Simulation summary

Q: What does RPBE//rev-vdW-DF2 give for the CH3CC adsorbate on Cu(111) (remark: the same calculation in rev-vdW-DF2 missed its lab check)?
A: The formation energy (reference species: CH4(g), H2(g)) is 4.96 eV.

Q: What does r2SCAN+rVV10//rev-vdW-DF2 give for CH2CH adsorbed on the Ir(111) surface precovered with 7.8 × 10^14 CH/cm² (lateral cell area: 1.03 nm²) (remark: the same calculation in rev-vdW-DF2 missed its lab check on clean surfaces)?
A: The formation energy (reference species: CH4(g), H2(g)) is 1.82 eV.